Simulation summary

ωB97X-D3(BJ) run on gas-phase reaction MoO2Br2 + SiF(OH)(OSiH3)2 → MoO(OSiF(OSiH3)2)(OH)Br2, second reactant: a molecular model of a silanol beside a fluoride; surface modeled: silica finished: Hirshfeld charge q_Mo in reactant 1 = 0.83 e, length of the hydrogen–oxygen bond that reacts in the second reactant = 0.96 Å, second-reactant Mayer bond order for the H–O bond that undergoes reaction = 0.93
ωB97X-D3(BJ) run on gas-phase reaction Mo(cyclo[CH2CHCHCHCHCHCH])(CO)2 + SiH(OSiH3)3 → MoH(cyclo[CH2CHCHCHCHCHCH])(Si(OSiH3)3)(CO)2, second reactant: a molecular model of a hydride; surface modeled: silica finished: Hirshfeld charge q_Mo in reactant 1 = 0.37 e, length of the hydrogen–silicon bond that reacts in the second reactant = 1.47 Å, second-reactant Mayer bond order for the H–Si bond that undergoes reaction = 0.97